{"formula": "SmScSi", "sg": "I4/mmm", "xc": "r²SCAN", "mean density of states in a window of roughly ±0.2 eV centred on E_F [states/eV per atom]": 1.571, "degree of spin polarisation around E_F [%]": 87.18, "highest spin magnetic moment among all atomic sites [μB]": 5.680}